rVV10 run on trigonal Ti₃SSe₃Te₂ in P3m1, trigonal finished: density of states within about 0.2 eV of the Fermi energy = 0.414 states/eV per atom, Voigt–Reuss–Hill shear modulus = 19.48 GPa, E_VRH = 49.32 GPa, c11 = 93.78 GPa, c12 = 25.64 GPa, c13 = 15.05 GPa
GGA-PBEsol run on Hf2ZrRh in P4/mmm finished: density of states within about 0.2 eV of the Fermi energy = 0.917 states/eV per atom, Voigt–Reuss–Hill shear modulus = 54.01 GPa, E_VRH = 143.1 GPa, c11 = 200.8 GPa, c12 = 123.1 GPa, c13 = 102.3 GPa
optB86b-vdW run on monoclinic silver titanium chromium sulfide (Ag₂TiCrS₄) in P2/m, monoclinic, using the Na₂TiCrS₄ cell parameters finished: density of states within about 0.2 eV of the Fermi energy = 0.531 states/eV per atom, near-E_F spin polarization = 88.71 %, largest local spin magnetic moment μ_spin = 3.165 Bohr magnetons
HSE run on orthorhombic lanthanum aluminum silicide (La₂AlSi) in Pmc2₁, orthorhombic finished: density of states within about 0.2 eV of the Fermi energy = 0.757 states/eV per atom
SCAN run on tetragonal Al₂PtPd intermetallic in P4/mmm, tetragonal finished: density of states within about 0.2 eV of the Fermi energy = 0.312 states/eV per atom, mean Fermi speed = 9.758 10⁵ m/s
r²SCAN run on triclinic strontium iridium bismuth oxide (Sr₂IrBiO₆) in P1̄, triclinic, using the Ba₂IrBiO₆ cell parameters (remark: doubtful) finished: density of states within about 0.2 eV of the Fermi energy = 0.397 states/eV per atom, near-E_F spin polarization = -99.71 %, largest local spin magnetic moment μ_spin = 0.986 Bohr magnetons
optB88-vdW run on hexagonal LaSbAs in P6̄m2, hexagonal finished: density of states within about 0.2 eV of the Fermi energy = 0.686 states/eV per atom
MS0 run on tetragonal scandium cobalt silicide (ScCoSi) in P4/nmm, tetragonal, using the LuCoSi cell parameters finished: density of states within about 0.2 eV of the Fermi energy = 0.419 states/eV per atom
GGA-PBEsol run on tetragonal calcium thallium nitride (CaTlN) in P4/nmm, tetragonal finished: density of states within about 0.2 eV of the Fermi energy = 0.149 states/eV per atom, Voigt–Reuss–Hill shear modulus = 37.52 GPa, E_VRH = 94.64 GPa, c11 = 114.4 GPa, c12 = 39.09 GPa, c13 = 43.98 GPa
r²SCAN run on tetragonal TaWMo₃ intermetallic in I4mm, tetragonal finished: density of states within about 0.2 eV of the Fermi energy = 0.351 states/eV per atom, isotropically averaged Drude plasma energy = 6.402 eV, intraband plasma frequency ω_p (E ∥ ab) = 6.545 eV, intraband plasma energy for polarisation parallel to the c axis = 6.106 eV, product of resistivity and electron mean free path, averaged over directions = 10.85 10⁻¹⁶ Ω m², resistivity–mean free path product in the basal plane = 10.45 10⁻¹⁶ Ω m²
vdW-DF run on orthorhombic LaNi intermetallic in Cmcm, orthorhombic finished: density of states within about 0.2 eV of the Fermi energy = 0.988 states/eV per atom, mean Fermi speed = 3.406 10⁵ m/s
optB86b-vdW run on hexagonal ZrAg₃ intermetallic in P6₃/mmc, hexagonal finished: density of states within about 0.2 eV of the Fermi energy = 0.848 states/eV per atom